Computed values

When the gas-phase dissociative electron attachment e⁻ + WCl5(py) → WCl4(py)⁻ + Cl (py: pyridine) is calculated with PBE0-D3(BJ)//ωB97X-D3(BJ) (remark: not checked against measurements), the thermochemical reaction threshold ΔE(0 K) is 0.78 eV.